We ran HSE06 with spin–orbit coupling on electrons in AlSiSe (R-3m) and found that its 300 K Seebeck coefficient when doped to 1e+18 carriers per cubic centimeter is -542 uV/K, its 300 K Seebeck coefficient when doped to 1e+19 carriers per cubic centimeter is -345 uV/K, its 300 K Seebeck coefficient when doped to 1e+20 carriers per cubic centimeter is -158 uV/K and its 300 K Seebeck coefficient when doped to 1e+21 carriers per cubic centimeter is -37 uV/K.

We ran r2SCAN+U on BiMg2FeO6 (R3) and found that its mean onsite force constant of the bismuth atoms is 465 N/m, its mean onsite force constant of the magnesium atoms is 168 N/m, its mean onsite force constant of the iron atoms is 219 N/m and its mean onsite force constant of the oxygen atoms is 189 N/m.

When holes in Cu2CdSiS4 (I-42m) is calculated with r2SCAN with spin–orbit coupling, the 600 K Seebeck coefficient when doped to 1e+18 carriers per cubic centimeter is 759 uV/K, the 600 K Seebeck coefficient when doped to 1e+19 carriers per cubic centimeter is 562 uV/K, the 600 K Seebeck coefficient when doped to 1e+20 carriers per cubic centimeter is 367 uV/K and the 600 K Seebeck coefficient when doped to 1e+21 carriers per cubic centimeter is 194 uV/K.

When LaInO3 (P63cm) is calculated with r2SCAN meta-GGA, the La RMS displacement per axis at 0 K is 0.033 Å, the In RMS displacement per axis at 0 K is 0.034 Å and the O RMS displacement per axis at 0 K is 0.057 Å.

When Ca2AgO3 (C2/m) is calculated with r2SCAN meta-GGA, the nearest-neighbour bond length d(Ag–O) is 2.17 Å and the nearest-neighbour bond length d(Ca–O) is 2.28 Å.

When CdS (R3m) (300 K) is calculated with r2SCAN+rVV10, the median mean free path Λ of thermal energy carriers is 100 nm, the median phonon group velocity (heat-carrying modes) is 1.7 km/s and the median phonon scattering time for heat-carrying modes is 51 ps.

We ran r2SCAN meta-GGA on Sr2PbZrO6 (P21/c) (600 K) and found that its a-axis lattice thermal conductivity is 2.2 W m-1 K-1, its phonon thermal conductivity along b is 2.1 W m-1 K-1 and its LTC along the c-axis is 2.2 W m-1 K-1.

When electrons in Ba2MgUO6 (Fm-3m) is calculated with HSE06 with spin–orbit coupling (remark: The electrons are so heavy that they may hop rather than move in bands, which the calculation assumes), the peak τ-scaled power factor σS²/τ at 300 K is 0.32 ×10¹⁰ W/(m K² s), the peak τ-scaled power factor σS²/τ at 600 K is 0.16 ×10¹⁰ W/(m K² s) and the peak τ-scaled power factor σS²/τ at 900 K is 0.11 ×10¹⁰ W/(m K² s).

We ran HSE06 with spin–orbit coupling on holes in Y2Se3 (C2/m) and found that its 900 K Seebeck coefficient when doped to 1e+18 carriers per cubic centimeter is 631 uV/K, its 900 K Seebeck coefficient when doped to 1e+19 carriers per cubic centimeter is 434 uV/K, its 900 K Seebeck coefficient when doped to 1e+20 carriers per cubic centimeter is 243 uV/K and its 900 K Seebeck coefficient when doped to 1e+21 carriers per cubic centimeter is 96 uV/K.

When Li2SnTeO6 (Pnn2) is calculated with r2SCAN meta-GGA, the maximum Pockels coefficient r_max is 0.89 pm/V, the largest product of the cubed refractive index and the Pockels coefficient is 5.52 pm/V and the maximum electro-optic figure of merit n³r/ε (ε along the field) is 0.43 pm/V.

We ran r2SCAN with spin–orbit coupling on holes in MgZn2(AsO4)2 (P21/c) and found that its 300 K Seebeck coefficient when doped to 1e+18 carriers per cubic centimeter is 754 uV/K, its 300 K Seebeck coefficient when doped to 1e+19 carriers per cubic centimeter is 556 uV/K, its 300 K Seebeck coefficient when doped to 1e+20 carriers per cubic centimeter is 358 uV/K and its 300 K Seebeck coefficient when doped to 1e+21 carriers per cubic centimeter is 167 uV/K.

We ran r2SCAN+U on CoMn2TiO6 (R3) and found that its Co-projected ⟨ω_ph⟩ is 195 cm⁻¹, its Mn-projected ⟨ω_ph⟩ is 266 cm⁻¹, its Ti-projected ⟨ω_ph⟩ is 308 cm⁻¹ and its O-projected ⟨ω_ph⟩ is 430 cm⁻¹.

When hole carriers in Cu2MgSe2 (R-3m) is calculated with HSE06 with spin–orbit coupling, the 600 K Seebeck coefficient when doped to 1e+18 carriers per cubic centimeter is 670 uV/K, the 600 K Seebeck coefficient when doped to 1e+19 carriers per cubic centimeter is 474 uV/K, the 600 K Seebeck coefficient when doped to 1e+20 carriers per cubic centimeter is 289 uV/K and the 600 K Seebeck coefficient when doped to 1e+21 carriers per cubic centimeter is 126 uV/K.

When hole carriers in t-HfO2 is calculated with HSE06 with spin–orbit coupling, the peak τ-scaled power factor σS²/τ at 300 K is 54 ×10¹⁰ W/(m K² s), the peak τ-scaled power factor σS²/τ at 600 K is 95 ×10¹⁰ W/(m K² s) and the peak τ-scaled power factor σS²/τ at 900 K is 120 ×10¹⁰ W/(m K² s).

We ran r2SCAN+rVV10 on BaSr2CaTe4 (P2/m) (600 K) and found that its phonon frequency below which 50% of the heat is carried is 43 cm⁻¹ and its phonon frequency below which 90% of the heat is carried is 86 cm⁻¹.

When MgMnSe2 (P-4m2) is calculated with r2SCAN+rVV10 and HSE06 (remark: signs depend on the cell's orientation), the piezoelectric modulus d15 is -8.8 pC/N and the piezoelectric modulus d31 is -3.5 pC/N.